First-principles data

crystal & case & functional & remark & result \\
\hline
reaction Al(CH3CH(CH2)CH3)2(Cp)* → Al(CH3CH(CH2)CH3)(Cp)* + CH3CH(CH2)CH3* on Al/Cu-terminated θ-CuAl2(101) & - & RPBE//rev-vdW-DF2 & - & ETS − E(gas-phase reactant) 0.82 eV \\
reaction Co(tmeda)Cl2* → Co(CH3N(CH2)CH2CH2N(CH3)CH3)Cl2* + H* on Si-terminated CoSi2(111) precovered with 16.1 Si per nm² & 1.49 nm² cell, tmeda: tetramethylethylenediamine & optB88-vdW//rev-vdW-DF2 & the same calculation in rev-vdW-DF2 missed its lab check on clean surfaces' barriers; only an estimate, as no saddle converged; a reactant or product has no intact minimum & ETS − E(gas-phase reactant) -0.09 eV \\
reaction HCOOH* → HCOO* + H* on Ru(0001) precovered with 1.3 DMPD per nm² & 1.59 nm² cell, dmpd: 2,4-dimethylpentadienyl & optB88-vdW//rev-vdW-DF2 & the same calculation in rev-vdW-DF2 missed its lab check on clean surfaces' barriers; any barrier to entering the layer is left out & ETS − E(gas-phase reactant) -0.70 eV \\
reaction Mo((CH3)3CN)2(N(CH3)2)2* → Mo(CH3C(CH2)(CH3)N)((CH3)3CN)(N(CH3)2)2* + H* on Si-terminated tetragonal MoSi2(112) precovered with 3.6 I per nm² & 1.65 nm² of surface per periodic cell & rev-vdW-DF2 & this method missed its lab check on clean surfaces' barriers; the barrier may be too high, as the path starts above the reactants' lowest state; any barrier to entering the layer is left out & ETS − E(gas-phase reactant) -0.64 eV \\
transfer of one hydrogen atom from (CH₃)₃CNH₂* to the surface, leaving (CH₃)₃CNH*, on Mo(110) initially covered with 2.3 Cp rings/nm² & 1.75 nm² of surface per periodic cell & r2SCAN+rVV10//rev-vdW-DF2 & the same calculation in rev-vdW-DF2 missed its lab check on clean surfaces' barriers; any barrier to entering the layer is left out & ETS − E(gas-phase reactant) -0.41 eV \\
reaction Ir(MeCp)(chd)* → Ir(chd)* + (MeCp)* on Ir(211) precovered with 7.7 NH per nm² & 1.82 nm² cell, chd: 1,3-cyclohexadiene & rev-vdW-DF2 & this method missed its lab check on clean surfaces' barriers; the barrier may be far too high, as the path may not begin at the reactant's lowest pose & ETS − E(gas-phase reactant) -1.14 eV \\
Rh(acac)(CO)₂(a) → Rh(CO)₂(a) + acac(a) on O-covered Rh(211), 7.9 O per nm² & 1.78 nm² cell, acac: acetylacetonate & RPBE//rev-vdW-DF2 & the surface itself rearranges; DFT didn't follow the whole path & ETS − E(gas-phase reactant) 1.64 eV \\
the reaction Si3H8* → SiH3SiH2* + SiH3* on Si-terminated C54-TiSi2(111) precovered with 3.9 (Cp) per nm² & 1.82 nm² cell & rev-vdW-DF2 & this method missed its lab check on clean surfaces' barriers; the layer has a lower arrangement that the search missed; the saddle has no imaginary mode on a rigid slab; the layer rearranges into a higher form than its reference, and a lower one may exist; DFT didn't follow the whole path & ETS − E(gas-phase reactant) 1.84 eV \\
reaction CH₃CHCH₂* → CH₂CHCH₂* + H* on Si-terminated IrSi(011) (axes b < a < c) precovered with 15.3 Si per nm² & 1.57 nm² of surface per periodic cell & r2SCAN+rVV10//rev-vdW-DF2 & the same calculation in rev-vdW-DF2 missed its lab check on clean surfaces' barriers; the barrier may be too high, as the path starts above the reactants' lowest state; the layer is metastable & ETS − E(gas-phase reactant) -0.23 eV; ΔETS relative to the clean surface (gas-phase reference for both) 0.44 eV \\
reaction HF* → F* + H* on Al-terminated Al₃Ta(110) precovered with 17.2 F per nm² & 1.4 nm² of surface per periodic cell & optB88-vdW//rev-vdW-DF2 & the same calculation in rev-vdW-DF2 missed its lab check on clean surfaces' barriers; the layer has a lower arrangement that the search missed; the surface itself rearranges; counts from the reactant's rearranged layer; the top may be too high, as its layer is in a higher form than the reactant's; may include a further rebuilding of the surface; the layer is metastable & ETS − E(gas-phase reactant) 0.57 eV \\
Si₂Cl₆(ads) → SiCl₂SiCl₃(ads) + Cl(ads) on Si-terminated NbSi₂(101̄2), CH₃O-precovered at 3.9 nm⁻² & 1.53 nm² of surface per periodic cell & optB88-vdW//rev-vdW-DF2 & the same calculation in rev-vdW-DF2 missed its lab check on clean surfaces' barriers; the layer rearranges into a higher form than its reference, and a lower one may exist; any barrier to entering the layer is left out & ETS − E(gas-phase reactant) -0.42 eV \\
the reaction SiH3N(CH3)2* → SiH2N(CH3)2* + H* on Ni-terminated δ-Ni2Si(100) (axes b < a < c) precovered with 2.9 PF3 per nm² & 1.05 nm² cell & optB88-vdW//rev-vdW-DF2 & the same calculation in rev-vdW-DF2 missed its lab check on clean surfaces' barriers; the layer rearranges into a higher form than its reference, and a lower one may exist & ETS − E(gas-phase reactant) -1.87 eV; ΔETS relative to the clean surface (gas-phase reference for both) 0.11 eV \\
the reaction Co(tmeda)Cl2* → Co(CH3N(CH2)CH2CH2N(CH3)CH3)Cl2* + H* on Co/Si-terminated CoSi(100) precovered with 14.1 Si per nm² & 1.56 nm² cell, tmeda: tetramethylethylenediamine & r2SCAN+rVV10//rev-vdW-DF2 & the same calculation in rev-vdW-DF2 missed its lab check on clean surfaces' barriers; the surface itself rearranges; the energy of spin polarization is rev-vdW-DF2's; the slab's lower magnetic state isn't used & ETS − E(gas-phase reactant) 0.27 eV \\